First-principles data

When O at the grain boundary of a Σ7 (321)[-111] symmetric tilt bicrystal of bcc Mo (interstitial, 5.38 solute atoms per nm²) is calculated with DFT-r2SCAN, the minimum O-Mo distance is 2.08 Å, the net Bader charge of the O solute atom is -1.20 e and the expansion normal to the boundary relative to the clean boundary is 0.21 Å.